a single W adatom on Cu(111) with Ti in a quarter of its top layer by r2SCAN+rVV10 (remark: not checked against measurements; the adatom is metastable, as it's lower once it enters or rearranges the surface; the added element's arrangement is assumed) → adatom migration barrier for hopping in the most favourable direction 0.086 eV